PBEsol run on hcp Ru finished: calculated density = 12.61 g cm⁻³, average distance from each atom to its closest neighbor = 2.632 Å, lattice parameter a = 2.689 Å, c-axis length = 4.250 Å, mean bond length between the Ru site and its 12 nearest neighbours = 2.661 Å [experiment: density 12.41 g/cm³ (hexagonal, 293 K), a = 2.7, c = 4.27 Å (hcp, 298 K)]
r2SCAN run on B2 SrCd finished: electronic DOS in a window of about ±0.2 eV centered on the Fermi energy = 0.710 states/eV per atom, mean Fermi velocity ⟨vF⟩ = 6.140 10⁵ m/s, Drude ħω_p (rms average over x, y and z) = 5.193 eV, ρ × λ (directional average) = 13.81 10⁻¹⁶ Ω m²